{"compound": "Mn₄Fe₃Sb₃ (manganese iron antimonide)", "space_group": "R3m, no. 160", "method": "r2SCAN+rVV10", "maximum on-site magnetic moment [μB]": 4.09, "magnetisation μ0M [T]": 1.27, "absolute spin polarisation at the Fermi level [%]": 11}
{"compound": "Lu₃Co₂Si₃ (lutetium cobalt silicide)", "space_group": "Cmcm, no. 63", "method": "r2SCAN", "maximum on-site magnetic moment [μB]": 0.99, "magnetisation μ0M [T]": 0.00, "absolute spin polarisation at the Fermi level [%]": 0.00, "energy of the lowest non-ferromagnetic order relative to the ferromagnetic state [meV per magnetic atom]": -4.9}
{"compound": "Co-Sn compound Co₄Sn₅", "space_group": "C2/m, no. 12", "method": "r2SCAN", "remark": "the magnetic order is undecided", "maximum on-site magnetic moment [μB]": 2.01, "magnetisation μ0M [T]": 0.37, "absolute spin polarisation at the Fermi level [%]": 52, "energy of the lowest non-ferromagnetic order relative to the ferromagnetic state [meV per magnetic atom]": 0.0}
{"compound": "ZrTi2Nb", "space_group": "P-3m1", "method": "r2SCAN", "remark": "the magnetic order is undecided", "maximum on-site magnetic moment [μB]": 0.64, "magnetisation μ0M [T]": 0.00, "absolute spin polarisation at the Fermi level [%]": 0.00}
{"compound": "CuHf₆O₁₃ (copper hafnium oxide)", "space_group": "P-1, no. 2", "method": "r2SCAN", "maximum on-site magnetic moment [μB]": 0.64, "magnetisation μ0M [T]": 0.00, "energy of the lowest non-ferromagnetic order relative to the ferromagnetic state [meV per magnetic atom]": -52.5}
{"compound": "Mn-Fe compound MnFe", "space_group": "Pmmn, no. 59", "method": "r2SCAN", "maximum on-site magnetic moment [μB]": 3.31, "magnetisation μ0M [T]": 0.00, "absolute spin polarisation at the Fermi level [%]": 0.00, "energy of the lowest non-ferromagnetic order relative to the ferromagnetic state [meV per magnetic atom]": -128}
{"compound": "K₃Na₂Sr₃Nb₄Mo₄O₂₄", "space_group": "P-43m, no. 215", "method": "r2SCAN", "maximum on-site magnetic moment [μB]": 0.56, "magnetisation μ0M [T]": 0.00, "absolute spin polarisation at the Fermi level [%]": 0.00, "energy of the lowest non-ferromagnetic order relative to the ferromagnetic state [meV per magnetic atom]": -34}
{"compound": "NaCa3Mn8Si8", "space_group": "P4/mmm", "method": "r2SCAN", "maximum on-site magnetic moment [μB]": 3.49, "magnetisation μ0M [T]": 0.00, "absolute spin polarisation at the Fermi level [%]": 0.00, "energy of the lowest non-ferromagnetic order relative to the ferromagnetic state [meV per magnetic atom]": -192}
{"compound": "Ni2IrO5", "space_group": "P-1", "method": "r2SCAN+U", "remark": "the magnetic order is undecided", "maximum on-site magnetic moment [μB]": 1.72, "magnetisation μ0M [T]": 0.13, "absolute spin polarisation at the Fermi level [%]": 100}
{"compound": "Mn-Nb-Al compound Mn₂NbAl", "space_group": "Fm-3m, no. 225", "method": "PBEsol", "maximum on-site magnetic moment [μB]": 1.14, "magnetisation μ0M [T]": 0.45, "absolute spin polarisation at the Fermi level [%]": 97, "energy of the lowest non-ferromagnetic order relative to the ferromagnetic state [meV per magnetic atom]": 54}
{"compound": "Ni2IrO4", "space_group": "Immm", "method": "r2SCAN+U", "maximum on-site magnetic moment [μB]": 1.67, "magnetisation μ0M [T]": 0.00, "energy of the lowest non-ferromagnetic order relative to the ferromagnetic state [meV per magnetic atom]": -87}
{"compound": "ScCoNi₃As₄ (scandium cobalt nickel arsenide)", "space_group": "P3m1, no. 156", "method": "r2SCAN+rVV10", "maximum on-site magnetic moment [μB]": 2.03, "absolute spin polarisation at the Fermi level [%]": 13}
{"compound": "La4Zn5P", "space_group": "Pmmn", "method": "r2SCAN", "remark": "the magnetic order is undecided", "maximum on-site magnetic moment [μB]": 0.21, "magnetisation μ0M [T]": 0.09, "absolute spin polarisation at the Fermi level [%]": 14}
{"compound": "Mg-V-Rh-Al compound Mg₂V₂Rh₅Al", "space_group": "R-3m, no. 166", "method": "r2SCAN", "remark": "the magnetic order is undecided", "maximum on-site magnetic moment [μB]": 0.83, "magnetisation μ0M [T]": 0.00, "absolute spin polarisation at the Fermi level [%]": 0.00, "energy of the lowest non-ferromagnetic order relative to the ferromagnetic state [meV per magnetic atom]": -2}
{"compound": "Ti₂SeS₂", "space_group": "C2/m, no. 12", "method": "HSE06+D3", "remark": "the magnetic order is undecided", "maximum on-site magnetic moment [μB]": 0.46, "magnetisation μ0M [T]": 0.01, "energy of the lowest non-ferromagnetic order relative to the ferromagnetic state [meV per magnetic atom]": -12}
{"compound": "V₂Cr₃Si (vanadium chromium silicide)", "space_group": "Cmcm, no. 63", "method": "r2SCAN", "maximum on-site magnetic moment [μB]": 2.08, "magnetisation μ0M [T]": 0.59, "absolute spin polarisation at the Fermi level [%]": 64}